r2SCAN+rVV10 run on Ge4SeS3 (P-1), at 300 K finished: median free path (heat carriers) = 32 nm, median speed (heat carriers) = 2.0 km/s, median lifetime (heat carriers) = 14 ps
r2SCAN run on Ag₂GeK₂S₄ (Fddd), 300 K finished: median free path (heat carriers) = 4.6 nm, median speed (heat carriers) = 1.5 km/s, median lifetime (heat carriers) = 3.8 ps
r2SCAN run on Al₂AsCuSe₂ (I-4m2), 600 K finished: median free path (heat carriers) = 37 nm, median speed (heat carriers) = 2.5 km/s, median lifetime (heat carriers) = 14 ps
r2SCAN run on Sr3Si2B6O16 (P-1), at 300 K finished: median free path (heat carriers) = 32 nm, median speed (heat carriers) = 3.4 km/s, median lifetime (heat carriers) = 8.7 ps
r2SCAN+rVV10 run on Ba2InGaS5 (Cmc21), at 300 K finished: median free path (heat carriers) = 13 nm, median speed (heat carriers) = 2.1 km/s, median lifetime (heat carriers) = 6.2 ps
r2SCAN run on AsInO₄ (Pnma), 600 K finished: median free path (heat carriers) = 17 nm, median speed (heat carriers) = 2.6 km/s, median lifetime (heat carriers) = 6.1 ps
r2SCAN+rVV10 run on BiSe₃Y (P2₁/m), 600 K finished: median free path (heat carriers) = 16 nm, median speed (heat carriers) = 1.5 km/s, median lifetime (heat carriers) = 10 ps
r2SCAN+U run on GeO₆V₂ (P-1), 600 K finished: median free path (heat carriers) = 12 nm, median speed (heat carriers) = 4.1 km/s, median lifetime (heat carriers) = 2.7 ps
r2SCAN run on Ho(SeO3)Cl (Pnma), at 600 K finished: median free path (heat carriers) = 9.4 nm, median speed (heat carriers) = 2.2 km/s, median lifetime (heat carriers) = 3.0 ps
r2SCAN run on Ca₅N₆Si₂ (C2/m), 600 K finished: median free path (heat carriers) = 0.97 nm, median speed (heat carriers) = 2.4 km/s, median lifetime (heat carriers) = 0.47 ps
r2SCAN+rVV10 run on Cu2Ga2Te3S (C2), at 300 K finished: median free path (heat carriers) = 120 nm, median speed (heat carriers) = 2.1 km/s, median lifetime (heat carriers) = 52 ps
r2SCAN run on CuS₃Ta (Pnma), 600 K finished: median free path (heat carriers) = 45 nm, median speed (heat carriers) = 2.2 km/s, median lifetime (heat carriers) = 21 ps
r2SCAN run on stannite Cu₂Se₄SnZn, 300 K finished: median free path (heat carriers) = 200 nm, median speed (heat carriers) = 2.2 km/s, median lifetime (heat carriers) = 100 ps
r2SCAN+U run on Cs₄F₁₀Ni₃ (Cmce), 300 K finished: median free path (heat carriers) = 13 nm, median speed (heat carriers) = 1.7 km/s, median lifetime (heat carriers) = 6.8 ps
r2SCAN run on gamma-Ca2SiO4 (Pnma), at 300 K finished: median free path (heat carriers) = 30 nm, median speed (heat carriers) = 3.7 km/s, median lifetime (heat carriers) = 8.1 ps
r2SCAN+rVV10 run on InTe (R3m), 300 K finished: median free path (heat carriers) = 94 nm, median speed (heat carriers) = 1.4 km/s, median lifetime (heat carriers) = 58 ps